Computed values

HCO adsorbate on Ru(0001) predosed with 1.3 hfac per square nanometre (1.59 nm² cell, hfac: hexafluoroacetylacetonate) was studied in r2SCAN+rVV10//rev-vdW-DF2 (remark: the same calculation in rev-vdW-DF2 missed its lab check on clean surfaces; an adsorbed state may be short-lived; the clean surface's cell may differ in width), where its change in E_ads with respect to the pristine surface (positive = less strongly bound) equals 0.00 eV.

An O atom (bonded to 4 In; 3.92 Å from the defect) at an O vacancy holding one H (charge -1; as H on metal; the missing O was bonded to 2 In and 1 Zn; nearest metals In at 1.4 Å, In at 2.0 Å, Zn at 3.1 Å, Zn at 3.2 Å and In at 3.7 Å) in amorphous ternary oxide containing indium and zinc in a mole ratio of 2 to 1 was studied in r2SCAN (remark: such values missed their lab check; a learned potential made the glass; metals trap two of the electrons, and in HSE06 such forms are almost never as stable as charge +1; includes a lasting rearrangement of the glass), where its electric quadrupole coupling constant C_Q of the O-17 nucleus equals 1.38 MHz and its quadrupolar asymmetry parameter ηQ equals 0.84.

the reaction Ni(dmap)* → Ni* + dmap* on Al/Ni-terminated NiAl(110) precovered with 5.3 Al(CH3) per nm² (0.94 nm² cell, dmap: 1-dimethylamino-2-propoxide) was studied in r2SCAN+rVV10//rev-vdW-DF2 (remark: the same calculation in rev-vdW-DF2 missed its lab check on clean surfaces' barriers; an adsorbed state may be short-lived; the saddle has no imaginary mode on a rigid slab; a lower path may have been missed; DFT didn't follow the whole path), where its reverse Ea relative to isolated adsorbed products equals 1.07 eV.

The reaction B-N + HBr → B-Br + H-N of one molecule with one B-N bond in non-crystalline SiBCN with 8 atom % H (represented by Si28B24N54C8H10) (at one 1.47 Å bond picked for a low product, with the attacked B bonded to 3 N, and the leaving N to 3 B at angles of 96° and 118° to the bond) was studied in transition-state theory on r2SCAN+rVV10 (remark: not checked against measurements; the glass is a bond-switching model; this glass's gap and easiest reactions may be those of defects; the attacked bond doesn't fully break; no tunnelling or back reaction), where its log₁₀ k (k in s⁻¹, from the reactant complex, 400 °C) equals 0.7, its decadic logarithm of the rate in s⁻¹, normalised per bond, with the dissolved molecules in equilibrium with 1 bar of gas at 400 °C equals -3.8, its log₁₀ k (k in s⁻¹, from the reactant complex, 900 °C) equals 5.7 and its decadic logarithm of the rate in s⁻¹, normalised per bond, with the dissolved molecules in equilibrium with 1 bar of gas at 900 °C equals 0.3.

Hf_Si–Na_i in α-quartz silica (charge 0, spin 1/2, about C1 symmetry, nucleus: Na with 6 O at 2.12 to 2.47 Å, part of the defect, 3.2 Å from the atom with the most spin) was studied in PBEsol on HSE06 geometries (remark: this charge is never the stable one; the isotropic part lacks core polarization), where its ²³Na isotropic hyperfine coupling constant equals 27.5 MHz and its ²³Na dipolar hyperfine coupling T (A∥ = a_iso + 2T) equals 0.45 MHz.

A C atom (in a molecule with no bond to the surface; bonded to H, 2 C and Ru; one of 4 alike) of intact adsorbed tricarbonyl(1,3-cyclohexadiene)ruthenium on hydroxylated α-Al2O3(0001) termination with 15.3 μ-OH/nm² (coverage 0.73 per nm²) was studied in r2SCAN+rVV10, where its C-H bond distance equals 1.09 Å, its shortest C-C bond distance equals 1.43 Å, its length of the longest carbon–carbon bond equals 1.51 Å, its C-Ru bond distance equals 2.23 Å and its height relative to the topmost heavy atom of the surface before adsorption equals 4.3 Å.

Sr-substituted polar orthorhombic ZrO2 with Sr on 3.12% of cation sites, having compensating vacancies on 1.56% and uncompensated vacancies on 1.56% of its O sites (stress-free, one quasi-random Zr31SrO62 cell, single domain, axis 1 the long one and 3 along the polarization as counted from fluorite) was studied in r2SCAN+rVV10 (remark: not checked against measurements), where its piezoelectric charge coefficient (d33) equals -3.3 pm/V, its piezoelectric charge coefficient (d31) equals -1.2 pm/V, its piezoelectric charge coefficient (d32) equals -3.6 pm/V, its piezoelectric charge coefficient (d15) equals -2.3 pm/V, its piezoelectric charge coefficient (d24) equals 8.3 pm/V and its effective d33,f of a film clamped by its substrate, along c equals -4.88 pm/V.

The point defect Gd_Ba in tetragonal barium titanate (space group P4mm, No. 99) (in the growth that favours it most, with chemical potentials relative to the elements of -1.69 eV for Gd and -1.16 eV for Ba) was studied in r2SCAN with HSE06 band edges + a hydrogenic model with r2SCAN's band mass (remark: the perfect host is probably unstable at 0 K; the guest's 4f shell is frozen; not checked against measurements), where its formation energy at the VBM for charge state 0 equals 0.17 eV.

rock-salt Al0.75Sc0.25N co-doped with 8.33 at.% Mg and 8.33 at.% Si (cation basis) (stress-free, one quasi-random Al28Sc12Si4Mg4N48 cell) was studied in r2SCAN (remark: the same calculation in r2SCAN+rVV10 missed its lab check), where its relative energy (wurtzite phase = 0) equals 239.7 meV per formula unit.

one oxygen atom introduced into the amorphous TiB2 structure (in one cell, at the highest saddle of the easiest endless path, with nearby atoms B 1.45, Ti 1.95, Ti 2.06, Ti 2.43 Å away, without zero-point energy) was studied in PBEsol on rescaled r2SCAN geometries (remark: not checked against measurements; the glass itself settled at a site, which makes this unsure; the glass itself settled at a saddle, which makes this unsure; a most stable site has a host atom moved to another place, and a lower one may have been missed; an unconverged hop may be higher; a lower path may have been missed; for H in metallic glasses such barriers are mostly above the measured ones; a learned potential made the glass), where its activation energy for diffusion Qd equals 4.51 eV.

Within rev-vdW-DF2, MgCp2 adsorbed on bare cubic TaN(100), distorted (coverage 0.65 per nm², intact) (remark: the same calculation in r2SCAN+rVV10 missed its lab check; partly dissociated, with a bond stretched by over 18%; the thin slab distorts; the surface is metastable, as it has a lower form) is found to have a binding energy to the surface (negative if bound) of -1.75 eV.

One NO molecule in OSG (SiCOH) with one methyl group per Si atom (modeled as Si22C22O33H66) (at one cell's lowest site, centred 2.72 Å from the nearest atom of the undisturbed glass, closest contact O to H 2.57 Å) was studied in rev-vdW-DF2 on r2SCAN+rVV10 geometries (remark: not checked against measurements; the glass is a bond-switching model; the search can miss sites where the gas takes an electron or reacts), where its insertion energy (from the gas phase, negative when bound) equals -0.25 eV.